DFT results

Formula, Case, Functional, Remark, Result
isolated system of one neutral xenon atom and one neutral barium atom, "lowest electronic state found, head-on collision, vs. center-of-mass energy", scalar-relativistic PBE0, not checked against measurements, r_min at 1 eV 2.882 Å; r_min at 3 eV 2.516 Å; r_min at 10 eV 2.129 Å; r_min at 30 eV 1.777 Å; r_min at 100 eV 1.383 Å; r_min at 300 eV 1.047 Å
isolated system of one neutral phosphorus atom and one neutral cadmium atom, "lowest electronic state found, head-on collision, vs. center-of-mass energy", scalar-relativistic LDA, not checked against measurements, r_min at 1 eV 1.901 Å; r_min at 3 eV 1.762 Å; r_min at 10 eV 1.539 Å; r_min at 30 eV 1.289 Å; r_min at 100 eV 1.015 Å; r_min at 300 eV 0.790 Å
isolated system of one neutral sulfur atom and one neutral gold atom, "lowest electronic state found, head-on collision, vs. center-of-mass energy", scalar-relativistic CCSD(T), not checked against measurements, r_min at 1000 eV 0.599 Å
an isolated pair of neutral Mg and Sb atoms, "lowest electronic state found, head-on collision, by centre-of-mass energy", scalar-relativistic MP2, not checked against measurements, r_min at 1 eV 2.152 Å; r_min at 3 eV 1.964 Å; r_min at 10 eV 1.645 Å; r_min at 30 eV 1.320 Å; r_min at 100 eV 1.013 Å; r_min at 300 eV 0.775 Å
isolated system of one neutral beryllium atom and one neutral chlorine atom, "lowest electronic state found, head-on collision, vs. center-of-mass energy", scalar-relativistic LDA, not checked against measurements, r_min at 1000 eV 0.264 Å; r_min at 3000 eV 0.1423 Å
isolated system of one neutral chromium atom and one neutral zirconium atom, "lowest electronic state found, head-on collision, vs. center-of-mass energy", scalar-relativistic PBE0, not checked against measurements, r_min at 1000 eV 0.581 Å; r_min at 3000 eV 0.4015 Å
isolated system of one neutral fluorine atom and one neutral strontium atom, "lowest electronic state found, head-on collision, vs. center-of-mass energy", scalar-relativistic PBE0, not checked against measurements, r_min at 1 eV 1.477 Å; r_min at 3 eV 1.424 Å; r_min at 10 eV 1.293 Å; r_min at 30 eV 1.099 Å; r_min at 100 eV 0.864 Å; r_min at 300 eV 0.661 Å
isolated system of one neutral chromium atom and one neutral xenon atom, "lowest electronic state found, head-on collision, vs. center-of-mass energy", scalar-relativistic PBE0, not checked against measurements, r_min at 1 eV 2.393 Å; r_min at 3 eV 2.098 Å; r_min at 10 eV 1.764 Å; r_min at 30 eV 1.458 Å; r_min at 100 eV 1.141 Å; r_min at 300 eV 0.874 Å
isolated system of one neutral yttrium atom and one neutral indium atom, "lowest electronic state found, head-on collision, vs. center-of-mass energy", scalar-relativistic CCSD(T), "not checked against measurements; less sure, as one determinant describes the pair poorly", r_min at 1 eV 2.294 Å; r_min at 3 eV 2.124 Å
isolated system of one neutral argon atom and one neutral scandium atom, "lowest electronic state found, head-on collision, vs. center-of-mass energy", scalar-relativistic LDA, not checked against measurements, r_min at 1000 eV 0.4697 Å; r_min at 3000 eV 0.3062 Å
an isolated pair of neutral V and Rb atoms, "lowest electronic state found, head-on collision, by centre-of-mass energy", scalar-relativistic r2SCAN, not checked against measurements; r2SCAN's free V atom has a configuration that isn't the lowest in CCSD(T), r_min at 1 eV 2.188 Å; r_min at 3 eV 1.930 Å; r_min at 10 eV 1.626 Å; r_min at 30 eV 1.351 Å; r_min at 100 eV 1.057 Å; r_min at 300 eV 0.810 Å
an isolated pair of neutral Br and Sn atoms, "lowest electronic state found, head-on collision, by centre-of-mass energy", scalar-relativistic LDA, not checked against measurements, r_min at 1 eV 1.871 Å; r_min at 3 eV 1.805 Å; r_min at 10 eV 1.654 Å; r_min at 30 eV 1.441 Å; r_min at 100 eV 1.159 Å; r_min at 300 eV 0.914 Å
isolated system of one neutral chromium atom and one neutral manganese atom, "lowest electronic state found, head-on collision, vs. center-of-mass energy", scalar-relativistic PBE0, not checked against measurements, r_min at 1000 eV 0.509 Å; r_min at 3000 eV 0.3455 Å
an isolated pair of neutral N and Mn atoms, "lowest electronic state found, head-on collision, by centre-of-mass energy", scalar-relativistic MP2, not checked against measurements, r_min at 30 eV 0.898 Å; r_min at 100 eV 0.706 Å; r_min at 300 eV 0.538 Å; r_min at 1000 eV 0.3529 Å; r_min at 3000 eV 0.2189 Å
an isolated pair of neutral Be and F atoms, "lowest electronic state found, head-on collision, by centre-of-mass energy", scalar-relativistic CCSD(T), not checked against measurements, r_min at 1000 eV 0.1894 Å; r_min at 3000 eV 0.0984 Å
isolated system of one neutral krypton atom and one neutral rhodium atom, "lowest electronic state found, head-on collision, vs. center-of-mass energy", scalar-relativistic MP2, not checked against measurements, r_min at 1000 eV 0.652 Å; r_min at 3000 eV 0.4656 Å
isolated system of one neutral indium atom and one neutral iodine atom, "lowest electronic state found, head-on collision, vs. center-of-mass energy", scalar-relativistic PBE0, not checked against measurements, r_min at 1000 eV 0.735 Å; r_min at 3000 eV 0.530 Å
an isolated pair of neutral Fe and Tl atoms, "lowest electronic state found, head-on collision, by centre-of-mass energy", scalar-relativistic Hartree-Fock, not checked against measurements, r_min at 300 eV 0.893 Å; r_min at 1000 eV 0.659 Å; r_min at 3000 eV 0.4796 Å
an isolated pair of neutral Sr and Pb atoms, "lowest electronic state found, head-on collision, by centre-of-mass energy", scalar-relativistic CCSD(T), not checked against measurements, r_min at 300 eV 0.989 Å; r_min at 1000 eV 0.734 Å; r_min at 3000 eV 0.532 Å
isolated system of one neutral neon atom and one neutral iodine atom, "lowest electronic state found, head-on collision, vs. center-of-mass energy", scalar-relativistic Hartree-Fock, not checked against measurements, r_min at 1000 eV 0.506 Å; r_min at 3000 eV 0.336 Å
isolated system of one neutral lutetium atom and one neutral thallium atom, "lowest electronic state found, head-on collision, vs. center-of-mass energy", scalar-relativistic MP2, not checked against measurements, r_min at 300 eV 1.012 Å
isolated system of one neutral helium atom and one neutral strontium atom, "lowest electronic state found, head-on collision, vs. center-of-mass energy", scalar-relativistic ωB97M-V, not checked against measurements, r_min at 1000 eV 0.2491 Å; r_min at 3000 eV 0.1414 Å
an isolated pair of neutral B and Ba atoms, "lowest electronic state found, head-on collision, by centre-of-mass energy", scalar-relativistic CCSD(T), not checked against measurements, r_min at 1000 eV 0.4163 Å; r_min at 3000 eV 0.2608 Å
an isolated pair of neutral C and As atoms, "lowest electronic state found, head-on collision, by centre-of-mass energy", scalar-relativistic LDA, not checked against measurements, r_min at 1 eV 1.268 Å; r_min at 3 eV 1.232 Å; r_min at 10 eV 1.139 Å; r_min at 30 eV 0.991 Å; r_min at 100 eV 0.763 Å; r_min at 300 eV 0.554 Å
isolated system of one neutral niobium atom and one neutral platinum atom, "lowest electronic state found, head-on collision, vs. center-of-mass energy", scalar-relativistic ωB97M-V, not checked against measurements, r_min at 300 eV 0.956 Å; r_min at 1000 eV 0.724 Å; r_min at 3000 eV 0.530 Å
an isolated pair of neutral Hf and Ta atoms, "lowest electronic state found, head-on collision, by centre-of-mass energy", scalar-relativistic Hartree-Fock, not checked against measurements, r_min at 300 eV 0.973 Å; r_min at 1000 eV 0.749 Å; r_min at 3000 eV 0.572 Å
an isolated pair of neutral Ne and Mn atoms, "lowest electronic state found, head-on collision, by centre-of-mass energy", scalar-relativistic r2SCAN, not checked against measurements, r_min at 1000 eV 0.403 Å; r_min at 3000 eV 0.2541 Å
isolated system of one neutral magnesium atom and one neutral gold atom, "lowest electronic state found, head-on collision, vs. center-of-mass energy", scalar-relativistic Hartree-Fock, not checked against measurements, r_min at 1 eV 1.977 Å; r_min at 3 eV 1.819 Å; r_min at 10 eV 1.574 Å; r_min at 30 eV 1.320 Å; r_min at 100 eV 1.039 Å; r_min at 300 eV 0.791 Å
an isolated pair of neutral Ge and Hf atoms, "lowest electronic state found, head-on collision, by centre-of-mass energy", scalar-relativistic Hartree-Fock, not checked against measurements, r_min at 300 eV 0.888 Å; r_min at 1000 eV 0.662 Å; r_min at 3000 eV 0.4854 Å
isolated system of one neutral titanium atom and one neutral cesium atom, "lowest electronic state found, head-on collision, vs. center-of-mass energy", scalar-relativistic PBE0, not checked against measurements, r_min at 1 eV 2.315 Å; r_min at 3 eV 2.067 Å; r_min at 10 eV 1.768 Å; r_min at 30 eV 1.477 Å; r_min at 100 eV 1.152 Å; r_min at 300 eV 0.877 Å
isolated system of one neutral lutetium atom and one neutral tungsten atom, "lowest electronic state found, head-on collision, vs. center-of-mass energy", scalar-relativistic LDA, "not checked against measurements; lacks spin-orbit coupling, which matters here", r_min at 1 eV 1.795 Å; r_min at 3 eV 1.727 Å; r_min at 10 eV 1.590 Å; r_min at 30 eV 1.410 Å; r_min at 100 eV 1.180 Å
isolated system of one neutral beryllium atom and one neutral strontium atom, "lowest electronic state found, head-on collision, vs. center-of-mass energy", scalar-relativistic Hartree-Fock, not checked against measurements, r_min at 1 eV 2.458 Å; r_min at 3 eV 1.968 Å; r_min at 10 eV 1.441 Å; r_min at 30 eV 1.107 Å; r_min at 100 eV 0.794 Å; r_min at 300 eV 0.545 Å